Computed values

CCSD(T)//ωB97X-D3(BJ) gives the gas-phase dissociative ionization e⁻ + TiF2(OH) → TiF(OH) + F⁺ + 2 e⁻ (remark: not checked against measurements) a thermodynamic threshold (T = 0 K) of 23.81 eV.
PBE0-D3(BJ)//ωB97X-D3(BJ) gives the gas-phase electron-impact dissociative ionization e + Fe(CO)3(OH2) → Fe(CO)3⁺ + H2O + 2e (remark: not checked against measurements) a thermodynamic threshold (T = 0 K) of 7.80 eV.
r2SCAN-D4//ωB97X-D3(BJ) gives the gas-phase dissociative ionization e⁻ + TiF(NH3) → Ti(NH3)⁺ + F + 2 e⁻ (remark: not checked against measurements; a ground state's spin is unsure) a thermodynamic threshold (T = 0 K) of 11.54 eV.
PBE0-D3(BJ)//ωB97X-D3(BJ) gives the gas-phase dissociative ionization e⁻ + AsPhCl2 → AsPhCl + Cl⁺ + 2 e⁻ (remark: not checked against measurements) a thermodynamic threshold (T = 0 K) of 16.14 eV.
PBE0-D3(BJ)//ωB97X-D3(BJ) predicts that the gas-phase dissociative electron attachment e⁻ + EtCOOH → CH3CH2CO⁻ + OH (parent molecule: propionic acid) (remark: not checked against measurements) has a thermodynamic threshold (T = 0 K) of 4.36 eV.
B2GP-PLYP-D3(BJ)//ωB97X-D3(BJ) gives the gas-phase ion-pair formation e⁻ + FeF2(CO) → FeF2⁻ + CO⁺ + e⁻ (remark: not checked against measurements; spin-contaminated) a thermodynamic threshold (T = 0 K) of 13.22 eV.
PBE0-D3(BJ)//ωB97X-D3(BJ) gives the gas-phase dissociative ionization e⁻ + AlMe(OH) → AlMe⁺ + OH + 2 e⁻ (remark: not checked against measurements) a thermodynamic threshold (T = 0 K) of 11.62 eV.
ωB97M-V//ωB97X-D3(BJ) gives the gas-phase dissociative electron attachment e⁻ + SH(NEt2) → S(NEt2) + H⁻ (remark: not checked against measurements) a thermodynamic threshold (T = 0 K) of 2.13 eV.
ωB97M-V//ωB97X-D3(BJ) gives the gas-phase dissociative electron attachment e⁻ + InMe3(py) → InMe2(py) + CH3⁻ (py: pyridine) (remark: not checked against measurements) a thermodynamic threshold (T = 0 K) of 2.80 eV.
B2GP-PLYP-D3(BJ)//ωB97X-D3(BJ) predicts that the gas-phase dissociative electron attachment e⁻ + GaHMe2 → GaMe2 + H⁻ (remark: not checked against measurements) has a thermodynamic threshold (T = 0 K) of 2.84 eV.
ωB97M-V//ωB97X-D3(BJ) gives the gas-phase dissociative ionization e⁻ + HCOOMe → O2CH + CH3⁺ + 2 e⁻ (parent molecule: methyl formate) a thermodynamic threshold (T = 0 K) of 13.60 eV.
ωB97M-V//ωB97X-D3(BJ) gives the gas-phase dissociative ionization e⁻ + SiH3(OH) → SiH2(OH) + H⁺ + 2 e⁻ (remark: not checked against measurements) a thermodynamic threshold (T = 0 K) of 17.40 eV.
PBE0-D3(BJ)//ωB97X-D3(BJ) predicts that the gas-phase dissociative electron attachment e⁻ + InMe(SH) → InMe + SH⁻ (remark: not checked against measurements) has a thermodynamic threshold (T = 0 K) of -0.28 eV.
CCSD(T)//ωB97X-D3(BJ) predicts that the gas-phase DEA channel Sn(NH2)2 + e⁻ → Sn(NH2)⁻ + NH2 (remark: not checked against measurements) has a thermodynamic threshold (T = 0 K) of 2.63 eV.
ωB97M-V//ωB97X-D3(BJ) predicts that the CO⁺ + FeF2(CO)3 + 2e⁻ fragmentation channel of gas-phase FeF2(CO)4 under electron impact (remark: not checked against measurements; a ground state's spin is unsure) has a thermodynamic threshold (T = 0 K) of 14.05 eV.
r2SCAN-D4//ωB97X-D3(BJ) predicts that the gas-phase ion-pair formation e⁻ + ZrCl3(NH2) → ZrCl3⁺ + NH2⁻ + e⁻ (remark: not checked against measurements) has a thermodynamic threshold (T = 0 K) of 11.36 eV.